N<sub>7</sub>Nb<sub>4</sub>Ta<sub>3</sub> in P3m1, trigonal / MACE-MPA-0 (machine-learned potential) / C<sub>44</sub>: 126.1 GPa / polycrystalline Poisson's ratio ν (Hill average): 0.312
Pd<sub>6</sub>SnTe<sub>2</sub> in P-62m, hexagonal / DFT-r2SCAN / mean density of states in a window of roughly ±0.2 eV centred on E<sub>F</sub>: 0.408 states/eV per atom